Simulation summary

compound  system  functional  remark  ⁶⁷Zn quadrupole coupling C_Q (eQV_zz/h) [MHz]
InGaZnO4 in a low-density amorphous state at 4.75 g/cm³  Zn atom (bonded to 4 O at 1.94 to 2.01 Å), defect-free quenched configuration #7  HSE06 on r2SCAN geometries  such values missed their lab check; a learned potential made the glass; the sign means little, as η is near 1  -14.4